{"formula": "Ir3PtAg", "sg": "R3m", "case": "at 2.5 GPa", "xc": "GGA-PBEsol", "unit-cell parameter a [Å]": 2.732, "unit cell dimension c [Å]": 33.80, "volumetric mass density [g/cm^3]": 20.06, "average nearest-neighbor distance [Å]": 2.692, "average nearest-neighbor distance at the 12-coordinate Ag site [Å]": 2.778}
{"formula": "AgC6F5", "sg": "Cmcm", "case": "+1.12% shear, axes [001] and [100]", "xc": "r²SCAN+D3(BJ)", "calculated band gap Eg [eV]": 3.15}
{"formula": "CdF2", "sg": "Pnma", "case": "in the CaF2 lattice", "xc": "PET-MAD-S 1.6+D3(BJ) (machine-learned potential)", "G_VRH [GPa]": 26.28, "E_Hill [GPa]": 71.35, "Poisson's ratio (Voigt–Reuss–Hill average)": 0.357, "speed of sound (longitudinal, polycrystalline) [km/s]": 4.156, "polycrystalline transverse sound velocity [km/s]": 1.958, "Debye temperature from elastic constants [K]": 285.4, "experiment": "unstrained CdF2 (Fm-3m): shear modulus = 33 GPa; unstrained CdF2 (fluorite, Fm-3m): Poisson's ratio = 0.36 (295 K, Hill average of single-crystal constants, ultrasonic pulse), longitudinal speed of sound = 4.838 km/s (295 K, Hill average of single-crystal constants, ultrasonic pulse), transverse speed of sound = 2.274 km/s (295 K, Hill average of single-crystal constants, ultrasonic pulse), Debye temperature = 322.7 K (295 K, from elastic constants, Hill average of single-crystal constants, ultrasonic pulse)"}
{"formula": "Hf3TiSe8", "sg": "R-3m", "case": "at 3 GPa", "xc": "rev-vdW-DF2", "DOS within ~0.4 eV of EF [states/eV per atom]": 0.206}